Calculated properties

Hf₂Si, slab cut parallel to the (100) plane, ≈10-Å-thick layer by DFT-LDA → density of states within about 0.2 eV of the Fermi energy 0.713 states/eV per atom
triclinic Co₄FeNi₇(001) surface in No. 2, 18.0 Å thick by r²SCAN → density of states within about 0.2 eV of the Fermi energy 0.822 states/eV per atom, DOS spin polarization near EF -68.44 %, largest atomic spin magnetic moment 3.080 μ_B